Calculated properties

Calculations on Sc2Pt9Ga intermetallic in P4/mmm, No. 123 with r²SCAN yield a colour CIELAB (L*) of 82, a colour CIELAB (a*) of -1, a colour CIELAB (b*) of -3 and a colour CIELAB (C*) of 3. Calculations on ordered YNi2Sn0.5Ge1.5 in P-4m2, No. 115 with r²SCAN yield a mean Bader basin volume (Y) of 15.3 Å³, a mean Bader basin volume (Ni) of 15.0 Å³, a mean Bader basin volume (Sn) of 19.6 Å³ and a mean Bader basin volume (Ge) of 18.3 Å³.